Within PBEsol, a Ni substitutional on Si (NiSi) (next to 3 Hf and 6 Pt) in Hf₃Pt₄Si₄ (C2/m, No. 12) (1 in 12) is found to have a density of states within about 0.4 eV of the Fermi energy of 0.413 states/eV per atom.